Relaxed structures from a DFT study of interstitial H in amorphous In-Mg-Zn oxide (In:Mg:Zn = 3:1:2)

They can include metastable forms and reference structures, such as a clean host or a free molecule. Learned potentials proposed many of the starting structures, and made any amorphous part.

A periodic cell (HIn36Mg12O90Zn24, charge +1), relaxed in HSE06:
163
Lattice="12.7688 0 0 0 12.7688 0 0 0 12.7688" pbc="T T T"
O 7.967 5.21 0.015
O 5.416 7.221 0.043
Mg 9.721 11.972 0.012
O 0.046 6.724 0.112
O 4.643 2.082 0.209
In 12.407 10.406 0.24
O 8.123 2.531 0.393
In 3.92 5.732 0.416
O 3.561 9.338 0.41
Mg 3.712 11.243 0.357
In 1.868 8.066 0.522
O 2.119 4.341 0.609
In 6.375 3.648 0.683
O 6.957 9.631 0.84
O 5.436 12.029 0.956
O 8.105 12.423 0.964
O 0.728 1.891 1.146
O 10.922 11.317 1.346
In 11.303 7.438 1.471
Zn 8.697 5.793 1.735
O 9.146 7.696 1.695
In 5.157 8.418 1.702
O 0.475 9.126 1.697
Zn 1.081 12.744 1.727
H 0.032 2.043 1.81
Zn 10.804 3.315 1.828
O 5.027 4.712 1.811
O 10.698 5.339 1.881
O 2.91 12.202 1.894
In 4.513 0.91 2.026
O 3.208 7.144 2.006
In 8.017 1.329 2.236
In 6.856 11.081 2.324
In 1.599 3.499 2.531
O 6.106 2.217 2.551
O 9.77 2.181 3.012
O 7.943 4.653 3.038
O 1.066 5.425 3.017
O 12.316 3.197 3.145
Zn 10.45 10.786 3.055
O 5.135 9.948 3.223
O 3.214 2.493 3.302
O 8.616 10.219 3.311
O 0.157 0.198 3.429
Zn 4.879 3.677 3.421
Zn 8.373 8.282 3.416
O 11.739 7.505 3.474
O 6.508 7.557 3.482
Mg 3.562 11.159 3.464
In 11.903 5.38 3.643
Zn 0.398 9.162 3.681
O 7.275 12.603 3.673
In 2.441 6.609 3.931
O 4.447 0.062 4.067
Zn 6.817 5.745 4.173
O 1.937 10.405 4.369
In 11.772 1.559 4.482
In 8.977 3.59 4.511
O 11.538 10.158 4.562
Zn 8.105 11.217 4.933
Zn 0.986 12.017 4.892
Mg 3.298 1.371 4.973
O 5.322 4.763 4.958
O 3.76 7.82 4.995
Zn 10.906 8.335 5.036
In 5.651 8.698 5.046
In 6.102 0.725 5.149
O 10.649 4.93 5.181
O 1.083 7.813 5.151
O 7.53 2.238 5.253
O 9.007 7.993 5.254
O 2.562 5.162 5.52
O 9.501 12.375 5.457
O 10.263 2.304 5.829
O 0.351 2.645 5.82
O 7.921 5.005 5.843
O 6.861 10.125 5.929
In 2.418 9.182 6.017
O 2.33 0.124 6.128
O 4.743 2.067 6.194
O 12.358 12.745 6.159
In 10.993 11.313 6.319
In 4.181 6.026 6.437
In 6.39 3.583 6.468
In 9.437 6.296 6.488
Mg 1.676 3.88 6.653
O 11.334 7.412 6.73
In 8.809 1.076 6.82
In 11.477 3.712 6.77
O 5.557 7.575 6.904
O 6.901 0.039 7.013
Mg 0.874 1.122 7.031
In 0.638 7.039 7.144
Zn 8.226 9.17 7.121
O 3.919 10.101 7.077
O 0.287 5.018 7.484
Mg 6.001 11.106 7.515
O 0.622 9.224 7.647
Zn 2.964 11.794 7.633
O 10.014 10.164 7.651
O 5.443 4.919 7.816
O 2.15 2.321 7.898
O 2.722 7.031 7.888
O 8.324 7.39 7.947
Zn 3.972 1.604 7.953
O 7.649 2.547 7.971
O 10.081 4.974 8.112
Zn 11.311 8.781 8.109
Mg 6.549 6.559 8.314
Zn 4.262 8.343 8.371
O 9.673 0.165 8.624
O 4.654 12.373 8.573
O 11.907 2.901 8.677
O 7.377 10.233 8.677
Zn 6.622 1.005 8.819
Zn 8.528 3.932 8.978
O 1.658 11.803 9.136
Mg 9.064 11.062 9.314
O 5.128 2.215 9.437
In 11.835 5.021 9.363
O 3.018 4.421 9.524
O 0.233 6.959 9.451
In 1.353 9.802 9.516
In 5.049 4.276 9.749
In 10.855 1.426 9.782
In 1.362 2.858 9.755
O 7.478 5.391 9.767
In 9.131 6.874 9.801
O 5.49 7.492 9.767
O 10.56 8.421 9.806
O 3.307 9.279 9.848
In 2.125 6.178 9.918
Zn 6.775 9.019 10.046
Zn 4.203 11.039 10.011
O 9.317 2.867 10.43
O 0.067 1.292 10.538
O 0.6 4.552 10.702
O 6.799 0.482 10.846
Mg 1.61 0.014 10.933
O 10.565 5.767 10.935
O 2.635 1.822 11.037
In 4.676 1.048 11.139
O 5.603 10.192 11.083
In 11.938 7.702 11.163
O 7.922 7.838 11.197
Zn 4.39 8.424 11.44
O 0.59 9.317 11.41
O 3.485 12.143 11.443
O 8.786 10.786 11.463
Zn 8.407 1.426 11.57
Mg 6.683 6.265 11.564
O 5.313 4.649 11.75
O 2.809 6.907 11.738
O 10.316 0.702 11.755
In 9.591 4.155 12.043
In 6.834 11.466 12.139
Mg 12.161 1.324 12.382
Zn 2.933 2.904 12.531
Zn 0.205 4.751 12.604
O 0.509 12.247 12.63
O 10.874 8.813 12.688
In 8.738 8.936 12.725
O 11.432 3.355 12.761

A periodic cell (HIn36Mg12O90Zn24, charge -1), relaxed in r2SCAN:
163
Lattice="12.7688 0 0 0 12.7688 0 0 0 12.7688" pbc="T T T"
O 4.659 2.116 0.113
O 8.018 5.234 0.051
O 0.086 6.709 0.087
O 5.419 7.173 0.096
In 12.444 10.417 0.236
Mg 3.705 11.231 0.344
O 8.197 2.548 0.391
In 3.9 5.632 0.445
O 3.582 9.327 0.377
In 1.881 8.056 0.471
O 2.163 4.357 0.582
O 6.972 9.593 0.835
O 1.021 1.943 0.926
In 6.395 3.645 0.878
O 5.45 11.996 0.939
O 8.139 12.363 0.946
O 10.914 11.277 1.339
In 11.342 7.411 1.455
Zn 1.124 0.134 1.686
O 9.175 7.703 1.72
In 5.14 8.412 1.715
O 0.478 9.108 1.695
Zn 10.919 3.214 1.782
O 10.692 5.286 1.832
Zn 8.743 5.801 1.76
In 4.535 0.931 1.911
O 2.9 12.165 1.859
O 4.961 4.71 2.023
O 3.2 7.178 2.003
In 8.066 1.275 2.196
H 3.263 2.317 2.243
In 6.866 11.05 2.313
O 6.188 2.137 2.475
In 1.505 3.305 2.54
O 7.849 4.601 2.93
O 9.808 2.134 2.998
O 1.092 5.358 3.012
Zn 10.426 10.736 3.033
O 12.25 3.204 3.202
O 5.126 9.986 3.235
O 8.606 10.189 3.325
O 0.192 0.237 3.403
Zn 8.378 8.25 3.443
O 11.725 7.435 3.463
O 6.488 7.553 3.458
Mg 3.573 11.242 3.455
Zn 4.264 3.889 3.596
In 11.905 5.326 3.62
Zn 0.433 9.311 3.641
O 7.277 12.567 3.676
In 2.332 6.739 3.886
O 4.363 0.218 4.046
Zn 6.632 5.665 3.999
In 11.66 1.505 4.437
O 2.655 3.104 4.394
In 8.934 3.591 4.445
O 1.968 10.512 4.362
O 11.54 10.141 4.517
Zn 8.11 11.223 4.947
Zn 1.022 12.109 4.893
O 5.16 4.881 5.012
O 3.713 7.898 5.016
Zn 10.989 8.298 5.028
In 5.628 8.71 5.041
In 6.085 0.773 5.084
O 10.584 4.915 5.149
O 1.025 8.004 5.069
Mg 3.276 1.422 5.155
O 7.486 2.276 5.214
O 9.053 8.024 5.268
O 9.537 12.364 5.429
O 7.855 5.045 5.738
O 2.252 5.603 5.722
O 10.156 2.301 5.818
O 0.164 2.547 5.827
O 6.899 10.088 5.918
In 2.389 9.313 6.051
O 2.324 0.127 6.229
Mg 1.622 3.811 6.157
O 12.36 12.701 6.152
O 4.795 2.117 6.268
In 11.01 11.259 6.312
In 9.423 6.277 6.445
In 6.391 3.638 6.454
In 4.117 6.114 6.495
O 11.403 7.336 6.692
In 8.795 1.041 6.835
In 11.403 3.676 6.769
O 5.553 7.637 6.934
O 6.902 12.759 6.92
In 0.768 6.909 6.988
Mg 0.814 1.117 7.079
Zn 8.279 9.131 7.074
O 3.972 10.173 7.09
O 0.247 4.935 7.431
Mg 6.033 11.047 7.506
O 0.677 9.219 7.605
O 10.062 10.07 7.632
Zn 3.123 11.944 7.729
O 2.068 2.48 7.766
O 5.41 4.938 7.818
O 8.309 7.354 7.934
Zn 3.911 2.232 7.989
O 7.626 2.512 7.958
O 2.763 7.1 7.983
O 10.003 4.996 8.132
Zn 11.418 8.687 8.08
Mg 6.529 6.566 8.304
Zn 4.295 8.413 8.389
O 9.711 0.098 8.615
Zn 6.479 0.924 8.717
O 11.834 2.896 8.687
O 7.432 10.178 8.659
O 4.844 12.29 8.691
Zn 8.492 3.884 8.991
O 1.689 11.833 9.118
In 11.846 5.03 9.315
Mg 9.13 10.978 9.309
O 5.178 2.3 9.408
O 0.241 6.963 9.397
In 1.396 9.812 9.486
O 3.136 4.41 9.56
In 1.384 2.903 9.717
In 10.85 1.406 9.808
O 7.394 5.336 9.775
In 9.153 6.828 9.768
O 5.498 7.477 9.786
O 10.571 8.418 9.765
In 5.19 4.373 9.861
In 2.154 6.162 9.902
O 3.345 9.294 9.878
Zn 6.819 8.982 10.032
Zn 4.292 11.003 10.067
O 9.306 2.872 10.44
O 0.092 1.309 10.509
O 0.629 4.589 10.669
O 6.817 0.48 10.828
Mg 1.633 0.024 10.909
O 2.655 1.806 10.935
O 10.581 5.757 10.926
In 4.68 1.085 11.079
In 11.96 7.682 11.131
O 5.667 10.116 11.117
O 7.959 7.801 11.191
Zn 4.423 8.36 11.45
O 0.633 9.3 11.401
O 8.832 10.767 11.437
O 3.51 12.139 11.438
Zn 8.382 1.45 11.551
Mg 6.734 6.254 11.665
O 2.859 6.898 11.716
O 10.345 0.74 11.786
O 5.407 4.667 11.89
In 9.628 4.134 12.096
In 6.859 11.474 12.114
Mg 12.265 1.395 12.409
Zn 0.33 4.722 12.614
O 0.518 12.252 12.599
Zn 2.685 2.591 12.71
O 11.517 3.356 12.725
O 10.905 8.795 12.665
In 8.768 8.928 12.725
Mg 9.763 11.971 12.747

A periodic cell (HIn36Mg12O90Zn24, charge -1), relaxed in HSE06:
163
Lattice="12.7688 0 0 0 12.7688 0 0 0 12.7688" pbc="T T T"
O 8.041 5.225 0.031
O 4.665 2.106 0.108
O 0.081 6.721 0.082
O 5.413 7.173 0.108
In 12.443 10.409 0.222
O 8.156 2.546 0.384
O 3.581 9.322 0.387
Mg 3.714 11.226 0.351
In 3.899 5.637 0.451
In 1.891 8.047 0.494
O 2.158 4.363 0.592
In 6.339 3.591 0.831
O 6.983 9.598 0.846
O 1.003 1.952 0.937
O 5.454 11.995 0.947
O 8.14 12.37 0.947
O 10.906 11.247 1.316
In 11.321 7.396 1.439
Zn 1.126 0.14 1.689
Zn 8.742 5.783 1.743
O 9.169 7.699 1.715
In 5.141 8.419 1.715
O 0.511 9.134 1.676
Zn 10.912 3.222 1.783
O 10.706 5.296 1.833
In 4.532 0.92 1.915
O 2.905 12.163 1.862
O 4.95 4.673 1.986
O 3.197 7.172 2.017
In 8.056 1.283 2.187
H 3.24 2.284 2.218
In 6.866 11.055 2.312
O 6.179 2.125 2.467
In 1.498 3.318 2.541
O 9.79 2.139 2.992
O 7.886 4.637 2.983
Zn 10.415 10.729 3.019
O 1.093 5.351 3.055
O 12.247 3.215 3.198
O 5.126 9.983 3.229
O 8.596 10.197 3.329
O 0.177 0.247 3.412
O 11.743 7.443 3.431
Zn 8.375 8.257 3.444
O 6.487 7.565 3.481
Mg 3.577 11.245 3.457
Zn 4.294 3.9 3.6
In 11.899 5.336 3.614
Zn 0.436 9.317 3.63
O 7.266 12.571 3.669
In 2.332 6.74 3.901
O 4.37 0.223 4.053
Zn 6.68 5.688 4.059
In 11.671 1.531 4.429
O 2.665 3.107 4.369
O 1.968 10.522 4.369
In 8.942 3.59 4.456
O 11.534 10.141 4.509
Zn 8.086 11.23 4.945
Zn 1.025 12.126 4.899
O 5.178 4.891 5.021
O 3.709 7.905 5.018
Zn 11.007 8.282 5.016
In 5.619 8.709 5.047
In 6.089 0.79 5.074
Mg 3.287 1.436 5.15
O 10.596 4.912 5.147
O 1.031 8.002 5.072
O 7.485 2.287 5.214
O 9.075 8.005 5.265
O 9.515 12.357 5.458
O 2.273 5.606 5.73
O 10.163 2.294 5.812
O 0.161 2.556 5.82
O 7.873 5.039 5.774
O 6.896 10.07 5.924
In 2.385 9.311 6.037
Mg 1.609 3.825 6.143
O 2.332 0.152 6.228
O 12.367 12.691 6.174
O 4.8 2.137 6.265
In 11.007 11.265 6.288
In 6.401 3.642 6.457
In 4.124 6.109 6.501
In 9.441 6.276 6.452
O 11.42 7.338 6.69
In 8.789 1.045 6.836
In 11.401 3.673 6.769
O 5.548 7.621 6.927
O 6.895 12.765 6.896
In 0.779 6.91 7.003
Mg 0.82 1.135 7.06
Zn 8.29 9.125 7.087
O 3.946 10.156 7.092
O 0.235 4.943 7.411
Mg 6.051 11.049 7.504
O 0.7 9.196 7.622
O 10.086 10.089 7.633
Zn 3.127 11.942 7.723
O 2.05 2.503 7.774
O 5.406 4.927 7.823
O 8.32 7.342 7.94
Zn 3.905 2.315 7.976
O 7.619 2.508 7.952
O 2.764 7.068 8
O 10.018 4.981 8.112
Zn 11.419 8.69 8.076
Mg 6.532 6.566 8.305
Zn 4.28 8.4 8.391
O 9.697 0.121 8.622
Zn 6.448 0.923 8.702
O 11.822 2.898 8.685
O 7.445 10.182 8.658
O 4.858 12.265 8.68
Zn 8.502 3.883 8.978
O 1.71 11.826 9.133
In 11.853 5.028 9.302
Mg 9.125 11.006 9.295
O 5.159 2.302 9.414
O 0.253 6.932 9.413
In 1.411 9.819 9.484
O 3.149 4.403 9.584
In 1.38 2.883 9.728
In 10.847 1.41 9.808
O 7.394 5.333 9.77
In 9.147 6.829 9.779
O 5.507 7.493 9.778
O 10.581 8.383 9.757
In 5.199 4.374 9.863
In 2.157 6.141 9.914
O 3.346 9.296 9.886
Zn 6.826 8.992 10.043
Zn 4.297 11.005 10.078
O 9.299 2.863 10.434
O 0.082 1.302 10.503
O 0.627 4.566 10.657
O 6.793 0.476 10.844
Mg 1.63 0.018 10.919
O 10.578 5.739 10.897
O 2.642 1.802 10.955
In 4.666 1.087 11.079
In 11.968 7.684 11.123
O 5.676 10.124 11.129
O 7.964 7.8 11.199
O 0.596 9.323 11.364
O 8.823 10.767 11.441
O 3.517 12.144 11.449
Zn 4.422 8.36 11.451
Zn 8.374 1.446 11.55
Mg 6.741 6.252 11.683
O 2.847 6.893 11.729
O 10.339 0.734 11.777
O 5.405 4.674 11.883
In 9.626 4.131 12.065
In 6.86 11.479 12.122
Mg 12.262 1.392 12.403
Zn 0.327 4.727 12.6
O 0.509 12.248 12.606
Zn 2.679 2.588 12.733
O 11.492 3.355 12.72
O 10.9 8.775 12.661
In 8.767 8.929 12.728
Mg 9.757 11.97 12.743

A periodic cell (HIn36Mg12O90Zn24, charge -1), relaxed in r2SCAN:
163
Lattice="12.7688 0 0 0 12.7688 0 0 0 12.7688" pbc="T T T"
O 11.496 3.388 0.074
O 8.002 5.191 0.055
O 0.055 6.761 0.112
Zn 2.538 2.652 0.236
O 8.166 2.516 0.323
In 3.923 5.678 0.331
In 12.453 10.453 0.268
O 4.498 2.164 0.429
O 2.15 4.532 0.396
O 3.586 9.365 0.371
Mg 3.742 11.278 0.372
In 1.87 8.087 0.46
In 6.369 3.582 0.821
O 6.958 9.617 0.79
O 8.167 12.336 0.924
O 5.471 12.047 0.976
O 0.967 1.998 1.217
O 10.988 11.407 1.412
In 11.323 7.494 1.481
O 9.14 7.671 1.639
In 5.128 8.392 1.645
Zn 1.151 0.09 1.675
Zn 8.822 5.756 1.74
O 0.512 9.166 1.706
H 2.149 4.566 1.891
O 3.115 7.106 1.94
O 2.926 12.173 1.939
Zn 11.032 3.377 1.955
O 5.107 4.825 1.957
O 10.807 5.402 2
In 4.554 0.894 2.169
In 8.076 1.264 2.15
In 6.886 11.034 2.32
O 6.234 2.134 2.503
O 2.216 4.495 2.915
O 9.793 2.094 2.976
O 7.971 4.607 2.978
Zn 10.497 10.689 3.059
O 5.143 9.925 3.179
O 6.48 7.521 3.293
O 8.662 10.143 3.303
In 1.198 2.597 3.371
Zn 8.395 8.185 3.388
O 0.288 0.467 3.48
O 3.262 2.142 3.491
Zn 4.111 3.925 3.471
Zn 6.363 5.562 3.462
O 11.58 7.831 3.49
Mg 3.566 11.109 3.475
O 12.038 3.264 3.597
Zn 0.347 9.226 3.709
O 7.389 12.552 3.657
In 12.096 5.631 3.767
In 2.18 6.485 3.839
O 4.57 12.648 4.199
In 11.205 1.157 4.353
O 1.907 10.446 4.363
In 9 3.689 4.542
O 11.547 10.332 4.683
O 5.253 4.752 4.848
O 3.744 7.771 4.813
In 5.696 8.664 4.926
Zn 8.244 11.223 4.908
Zn 0.951 12.045 4.913
In 6.228 0.687 5.148
Zn 10.807 8.524 5.142
Mg 3.434 1.174 5.165
O 10.668 5.044 5.224
O 1.035 7.893 5.172
O 7.597 2.23 5.266
O 8.924 8.008 5.267
O 9.649 12.509 5.341
O 2.555 5.216 5.562
O 0.892 2.695 5.689
O 10.288 2.376 5.846
O 6.887 10.161 5.829
In 2.513 9.14 5.935
O 7.988 4.88 6.013
O 12.331 0.128 6.12
O 2.308 0.018 6.208
O 4.829 1.994 6.295
In 4.219 6.117 6.295
In 6.359 3.605 6.391
In 11.848 3.651 6.377
In 9.416 6.294 6.513
In 11.004 11.461 6.553
O 11.267 7.475 6.748
O 5.574 7.651 6.817
In 8.839 1.172 6.869
Mg 1.957 3.945 6.873
Mg 0.935 1.186 7.021
Zn 8.162 9.139 7.044
O 3.954 10.118 7.047
O 7.028 12.763 7.03
In 0.574 7.114 7.132
O 0.334 5.036 7.448
Mg 6.012 11.091 7.449
O 9.925 10.132 7.599
O 5.391 4.95 7.722
O 0.447 9.345 7.719
Zn 2.957 11.742 7.703
O 2.678 7.21 7.802
O 2.23 2.257 8.02
O 7.61 2.507 8.037
O 8.253 7.417 7.956
Zn 4.032 1.544 8.054
Zn 11.288 8.821 8.167
Mg 6.503 6.568 8.251
Zn 4.243 8.434 8.334
O 11.903 2.863 8.411
O 9.935 5.205 8.357
O 9.898 0.07 8.488
O 4.716 12.38 8.533
O 7.346 10.211 8.643
Zn 6.574 0.975 8.855
Zn 8.478 3.934 8.977
O 1.651 11.876 9.183
O 3.04 4.524 9.321
In 11.803 4.942 9.265
Mg 9.07 10.942 9.314
O 0.176 6.994 9.399
O 5.125 2.254 9.531
In 1.324 9.853 9.536
In 10.955 1.448 9.722
In 5.112 4.349 9.73
O 5.419 7.525 9.671
O 7.291 5.321 9.76
In 2.103 6.256 9.844
In 9.155 6.804 9.753
O 10.48 8.487 9.844
O 3.311 9.402 9.822
In 1.518 2.939 9.855
Zn 6.767 8.973 9.996
Zn 4.269 11.124 10.037
O 9.407 2.883 10.384
O 0.108 1.441 10.584
O 0.575 4.61 10.638
O 6.806 0.52 10.877
Mg 1.653 0.096 10.959
O 10.6 5.781 11.008
O 7.9 7.774 11.146
O 5.636 10.18 11.058
O 2.643 1.892 11.205
In 11.899 7.696 11.155
In 4.677 1.235 11.333
Zn 4.381 8.434 11.377
O 0.6 9.316 11.441
O 8.814 10.781 11.407
Zn 8.473 1.424 11.504
O 3.554 12.222 11.465
Mg 6.726 6.182 11.619
O 2.842 7.004 11.619
O 10.377 0.708 11.717
O 5.341 4.588 11.8
In 9.635 4.119 12.087
In 6.851 11.474 12.124
Mg 12.239 1.449 12.483
Zn 0.268 4.782 12.593
O 0.538 12.31 12.621
O 5.407 7.194 12.749
In 8.731 8.905 12.662
O 10.877 8.892 12.694
Mg 9.793 11.95 12.739

A periodic cell (HIn36Mg12O90Zn24, charge -1), relaxed in HSE06:
163
Lattice="12.7688 0 0 0 12.7688 0 0 0 12.7688" pbc="T T T"
O 8.04 5.187 0.048
O 11.488 3.389 0.074
O 0.055 6.77 0.117
Zn 2.548 2.653 0.217
O 8.133 2.516 0.344
In 3.934 5.683 0.339
In 12.45 10.441 0.255
O 4.507 2.136 0.411
O 2.175 4.532 0.382
O 3.601 9.357 0.389
Mg 3.762 11.267 0.365
In 1.886 8.08 0.484
In 6.334 3.545 0.8
O 6.984 9.623 0.793
O 8.169 12.347 0.93
O 5.482 12.034 0.985
O 0.98 1.991 1.2
O 10.98 11.375 1.385
In 11.305 7.462 1.468
O 9.139 7.668 1.635
In 5.139 8.396 1.644
Zn 1.159 0.087 1.652
Zn 8.829 5.743 1.739
O 0.562 9.206 1.685
H 2.176 4.551 1.884
O 5.12 4.802 1.95
O 3.109 7.087 1.945
O 2.941 12.178 1.921
Zn 11.01 3.368 1.952
O 10.817 5.398 2.01
In 4.558 0.884 2.161
In 8.072 1.267 2.156
In 6.895 11.034 2.317
O 6.225 2.118 2.5
O 2.239 4.465 2.897
O 9.785 2.083 2.989
O 8.002 4.637 3.026
Zn 10.474 10.662 3.027
O 5.156 9.914 3.18
In 1.2 2.59 3.337
O 6.475 7.518 3.292
O 8.645 10.143 3.313
O 11.609 7.836 3.449
Zn 8.389 8.182 3.385
Mg 3.591 11.114 3.446
O 0.285 0.477 3.475
O 3.252 2.124 3.492
Zn 4.12 3.91 3.481
Zn 6.36 5.55 3.451
O 12.046 3.239 3.566
Zn 0.367 9.221 3.683
O 7.386 12.55 3.654
In 12.112 5.611 3.766
In 2.14 6.447 3.841
O 4.587 12.648 4.19
O 1.931 10.465 4.336
In 11.23 1.197 4.364
In 8.999 3.693 4.568
O 11.542 10.303 4.647
O 3.751 7.741 4.789
O 5.272 4.74 4.856
In 5.705 8.64 4.923
Zn 8.228 11.231 4.914
Zn 0.983 12.071 4.896
In 6.237 0.705 5.134
Zn 10.832 8.469 5.115
Mg 3.46 1.165 5.154
O 10.675 5.041 5.226
O 1.043 7.924 5.213
O 7.597 2.238 5.272
O 8.944 7.989 5.259
O 9.657 12.508 5.348
O 2.583 5.188 5.54
O 0.812 2.704 5.695
O 6.885 10.134 5.836
O 10.284 2.373 5.852
In 2.564 9.137 5.855
O 12.339 0.101 6.123
O 8.013 4.86 6.062
O 2.318 0.045 6.205
O 4.84 1.995 6.284
In 4.223 6.093 6.289
In 6.367 3.608 6.403
In 11.805 3.671 6.423
In 9.415 6.302 6.524
In 11.03 11.402 6.455
Mg 1.892 3.954 6.82
O 11.262 7.484 6.763
O 5.553 7.63 6.8
In 8.839 1.164 6.873
Mg 0.935 1.198 7
O 3.916 10.102 7.041
O 7.029 12.762 6.997
Zn 8.168 9.152 7.074
In 0.571 7.161 7.175
O 0.319 5.066 7.438
Mg 6.023 11.102 7.44
O 9.933 10.194 7.612
O 5.383 4.941 7.731
Zn 2.955 11.744 7.696
O 2.667 7.16 7.838
O 0.392 9.345 7.791
Zn 4.023 1.579 8.039
O 2.21 2.302 8.003
O 7.604 2.506 8.032
O 8.243 7.421 7.964
Zn 11.247 8.839 8.186
Mg 6.487 6.577 8.257
Zn 4.203 8.421 8.333
O 11.838 2.909 8.435
O 9.933 5.229 8.37
O 4.714 12.378 8.518
O 9.805 0.144 8.561
O 7.347 10.241 8.648
Zn 6.573 0.981 8.854
Zn 8.477 3.94 8.97
O 1.661 11.881 9.186
In 11.808 4.968 9.271
Mg 9.041 11.049 9.293
O 3.077 4.517 9.447
O 0.189 6.968 9.429
O 5.116 2.25 9.534
In 1.32 9.875 9.55
In 10.931 1.479 9.742
In 5.14 4.342 9.749
O 5.419 7.563 9.66
O 7.27 5.32 9.763
In 9.148 6.802 9.759
O 3.298 9.415 9.823
In 1.535 2.942 9.861
In 2.111 6.244 9.864
O 10.479 8.445 9.859
Zn 6.776 8.992 10.002
Zn 4.273 11.124 10.037
O 9.38 2.897 10.403
O 0.098 1.449 10.562
O 0.57 4.589 10.631
O 6.792 0.516 10.888
Mg 1.642 0.094 10.957
O 10.604 5.778 11.003
O 5.641 10.193 11.07
O 2.636 1.87 11.196
In 11.908 7.697 11.158
O 7.904 7.773 11.151
In 4.665 1.215 11.318
Zn 4.381 8.434 11.373
O 0.571 9.331 11.423
O 8.812 10.793 11.408
Zn 8.459 1.436 11.525
O 3.552 12.216 11.469
Mg 6.745 6.176 11.645
O 2.838 7.014 11.634
O 10.371 0.727 11.73
O 5.363 4.586 11.82
In 9.654 4.131 12.072
In 6.86 11.474 12.133
Mg 12.24 1.452 12.465
Zn 0.287 4.791 12.583
O 0.52 12.303 12.611
In 8.741 8.906 12.654
O 10.877 8.867 12.7
Mg 9.791 11.962 12.736
O 5.412 7.19 12.762

A periodic cell (In36Mg12O90Zn24), relaxed in r2SCAN:
162
Lattice="12.7688 0 0 0 12.7688 0 0 0 12.7688" pbc="T T T"
O 7.957 5.196 0.031
O 5.449 7.235 0.02
Mg 9.748 11.995 0.007
Zn 2.53 2.765 0.102
O 11.406 3.277 0.101
Zn 0.145 4.661 0.062
O 0.1 6.719 0.09
In 12.447 10.486 0.277
O 4.495 2.227 0.356
O 8.061 2.509 0.372
In 3.944 5.753 0.432
Mg 3.729 11.312 0.39
In 1.889 8.151 0.535
O 3.606 9.412 0.488
In 6.319 3.645 0.672
O 6.977 9.66 0.8
O 5.449 12.104 0.99
O 8.122 12.388 0.961
O 1.022 2.147 1.19
In 11.359 7.477 1.437
O 10.972 11.429 1.402
O 9.198 7.694 1.638
Zn 1.133 0.212 1.685
Zn 8.799 5.781 1.694
In 5.204 8.468 1.658
O 0.449 9.148 1.732
O 10.778 5.319 1.793
Zn 10.79 3.196 1.91
O 2.888 12.222 1.94
O 5.174 4.867 1.962
O 3.122 7.089 1.971
In 4.456 0.946 2.102
In 7.918 1.312 2.196
In 6.886 11.078 2.325
O 6.067 2.262 2.596
O 9.657 2.041 3.038
O 1.071 5.014 3.037
Zn 10.482 10.7 3.031
O 8.074 4.692 3.061
O 5.183 9.988 3.225
In 1.155 2.858 3.292
O 6.55 7.588 3.267
O 8.658 10.18 3.3
O 3.204 2.409 3.42
Zn 8.456 8.218 3.382
O 0.304 0.503 3.463
O 11.879 3.144 3.524
Zn 4.71 3.64 3.474
Zn 6.467 5.663 3.483
O 11.756 7.485 3.46
Mg 3.588 11.162 3.486
In 11.892 5.377 3.614
Zn 0.465 9.137 3.719
O 7.315 12.591 3.686
In 2.378 6.427 3.849
O 4.469 0.04 4.132
In 11.225 1.158 4.36
O 1.966 10.412 4.387
In 8.977 3.651 4.619
O 11.581 10.152 4.564
O 3.913 7.725 4.709
Zn 1.04 12.066 4.839
O 5.443 4.762 4.876
In 5.792 8.692 4.94
Zn 8.233 11.269 4.904
Zn 10.949 8.311 5.049
Mg 3.338 1.35 5.1
O 1.137 7.769 5.063
In 6.137 0.709 5.174
O 10.69 4.994 5.249
O 9.044 7.944 5.208
O 7.567 2.212 5.291
O 9.702 12.466 5.308
O 2.7 5.114 5.496
O 0.831 2.733 5.641
O 10.29 2.331 5.895
In 2.667 9.03 5.879
O 6.98 10.149 5.854
O 12.359 0.036 6.069
O 2.342 0.066 6.155
O 8.057 4.826 6.16
O 4.784 2.063 6.268
In 4.308 6.122 6.259
In 11.081 11.292 6.368
In 6.392 3.588 6.495
In 11.811 3.637 6.474
In 9.466 6.295 6.538
Mg 1.95 3.967 6.85
O 11.366 7.427 6.753
O 5.672 7.639 6.81
In 8.819 1.114 6.871
Mg 0.921 1.177 6.939
O 4.071 10.171 6.965
O 6.99 12.751 6.989
Zn 8.211 9.175 7.098
In 0.689 7.117 7.233
O 0.345 5.042 7.435
O 2.798 7.454 7.398
Mg 6.001 11.072 7.44
O 9.962 10.18 7.607
Zn 2.991 11.723 7.623
O 5.371 4.966 7.779
O 0.426 9.261 7.796
O 2.211 2.255 7.943
O 8.323 7.446 7.946
Zn 4.004 1.53 8.023
O 7.598 2.481 8.059
Zn 11.267 8.805 8.137
O 9.998 5.168 8.344
Mg 6.566 6.563 8.268
Zn 4.289 8.39 8.351
O 11.981 2.818 8.456
O 4.731 12.42 8.543
O 9.735 0.13 8.582
O 7.362 10.254 8.661
Zn 6.546 0.971 8.866
Zn 8.472 3.941 8.963
O 1.734 11.816 9.155
In 11.824 4.986 9.286
Mg 9.061 11.052 9.31
O 2.839 4.547 9.354
O 5.078 2.29 9.501
In 1.388 9.799 9.549
O 0.338 6.836 9.566
In 10.884 1.444 9.737
In 1.338 2.788 9.75
In 4.898 4.367 9.723
O 5.49 7.522 9.696
O 7.415 5.391 9.756
In 9.163 6.808 9.773
O 10.533 8.448 9.83
O 3.381 9.395 9.796
Zn 6.796 9.018 10.012
Zn 4.265 11.143 10.017
O 9.377 2.907 10.405
O 0.042 1.264 10.54
In 1.876 5.791 10.662
O 0.321 4.307 10.786
Mg 1.641 0.036 10.945
O 6.765 0.551 10.888
O 10.599 5.816 11.038
O 2.579 1.866 11.127
O 5.628 10.201 11.077
In 11.939 7.721 11.157
O 7.926 7.827 11.16
In 4.622 1.231 11.273
Zn 4.422 8.473 11.388
O 8.805 10.82 11.432
Zn 8.433 1.46 11.527
Mg 6.701 6.25 11.545
O 0.637 9.351 11.478
O 3.537 12.211 11.471
O 10.321 0.732 11.743
O 5.297 4.684 11.741
O 2.91 7.155 11.739
In 9.637 4.18 12.059
In 6.833 11.511 12.133
Mg 12.199 1.405 12.438
O 2.195 4.657 12.693
In 8.756 8.948 12.666
O 10.909 8.907 12.687
O 0.535 12.349 12.667
